DFT results

WCr4Ga (space group F-43m), Sb substituting for Cr, 1 in 16 | r2SCAN meta-GGA | density of states within about 0.4 eV of the Fermi energy: 0.612 states/eV per atom
BaPt3Cu2 (space group P6/mmm, hexagonal), neutral H interstitial (H_i), 36-atom host supercell | GGA-PBEsol | density of states within about 0.4 eV of the Fermi energy: 0.494 states/eV per atom
Ca4HfNb3N8 (space group R-3m, rhombohedral) | optB88-vdW | density of states within about 0.4 eV of the Fermi energy: 0.311 states/eV per atom
Fe2Pd5 (space group P-1, triclinic), Mn incorporated on the Fe sublattice (Mn_Fe), 1/8 substitution | TASK | density of states within about 0.4 eV of the Fermi energy: 0.579 states/eV per atom | degree of spin polarisation around EF: -59.10 % | net μ_spin per cell: 34.3 μ_B | highest spin magnetic moment among all atomic sites: 4.274 μ_B
Rh2AsBi (space group P21/c), neutral As vacancy, 32-atom cell | r2SCAN meta-GGA | density of states within about 0.4 eV of the Fermi energy: 0.525 states/eV per atom
Y3GaO (space group Cmcm, orthorhombic) | TASK | density of states within about 0.4 eV of the Fermi energy: 0.559 states/eV per atom
Fe3Al2Si (space group P-3m1, trigonal), In incorporated on the Si sublattice (In_Si), 1/9 substitution | GGA-PBEsol | density of states within about 0.4 eV of the Fermi energy: 0.934 states/eV per atom | degree of spin polarisation around EF: -34.61 % | net μ_spin per cell: 9.912 μ_B | highest spin magnetic moment among all atomic sites: 0.559 μ_B
vanadium aluminum carbide MAX phase | HISS | density of states within about 0.4 eV of the Fermi energy: 0.421 states/eV per atom
Pt2Sn3 (space group P63/mmc, hexagonal) | r2SCAN meta-GGA | density of states within about 0.4 eV of the Fermi energy: 0.307 states/eV per atom
TiPt9Pd2 (space group P4/mmm, tetragonal), Cd incorporated on the Pd sublattice (Cd_Pd), 1/4 substitution | GGA-PBEsol | density of states within about 0.4 eV of the Fermi energy: 1.000 states/eV per atom
Ra2VNbO6 (space group I4/mmm, tetragonal), La incorporated on the Ra sublattice (La_Ra), 1/6 substitution | GGA-PBEsol (remark: not the ground state) | density of states within about 0.4 eV of the Fermi energy: 0.327 states/eV per atom | degree of spin polarisation around EF: 54.53 % | net μ_spin per cell: 6.253 μ_B | highest spin magnetic moment among all atomic sites: 1.480 μ_B
Ti4CSb2P (space group P-3m1, trigonal), neutral O interstitial (O_i), 32-atom host supercell | DFT-LDA | density of states within about 0.4 eV of the Fermi energy: 0.583 states/eV per atom